Simulation summary

| crystal | system | functional | shortest O–Cu distance between the molecule and the surface (O in the molecule, Cu in the surface) [angstrom] | z(Ru, precursor) − z(top heavy atom, undisturbed layer) [angstrom] | sum of the Bader net atomic charges over the adsorbed molecule [e] |
|---|---|---|---|---|---|
| clean copper (111) surface | tricarbonyl(trimethylenemethane)ruthenium adsorbed on a full inhibitor layer of 1-hexene (bound by BuCHCH2 → C6H11* + ½ H2; 2.7 per nm²), 1.48 nm² supercell | r2SCAN+rVV10 | 3.33 | 0.9 | -0.03 |